Calculated properties

formula; space group; method; remark; result
Cu4CoSn2S7; C2; r²SCAN; not the ground state; mean interatomic distance between tin and its 4 nearest neighbouring atoms 2.452 Å
SnSi3; P1; HSE; -; mean interatomic distance between tin and its 4 nearest neighbouring atoms 2.609 Å
Cd3Sn2PbAs3Sb3; Cm; r²SCAN; -; "mean interatomic distance between tin and its 4 nearest neighbouring atoms 2.796 Å; mean interatomic distance between lead and its 4 nearest neighbouring atoms 2.886 Å"
Cd4SnGe3As8; C2; r²SCAN; -; "mean interatomic distance between tin and its 4 nearest neighbouring atoms 2.605 Å; mean interatomic distance between germanium and its 4 nearest neighbouring atoms 2.455 Å"